Simulation summary

polar Pca2_1 Hf0.5Zr0.5O2(001) slab between the N faces of two TiN(111) electrodes shorted together, t = 8 cation layers, ordered alloy, B1 TiN strain-matched to the film, abrupt monodomain model, P = 0 for cubic fluorite, 1/2 excess H per outermost cation at the top interface, P pointing from bottom to top
functional: LDA on r2SCAN+rVV10 geometries
remark: the same calculation in HSE06 missed its lab check; an electrode reconstructed
electron SBH at the interface on the tail side of the polarization vector: 2.31 eV
n-type Schottky barrier with polarisation pointing towards the interface: 3.54 eV
hole SBH at the interface on the tail side of the polarization vector: 1.71 eV
Schottky barrier for holes ΦBp (P toward the contact): 0.49 eV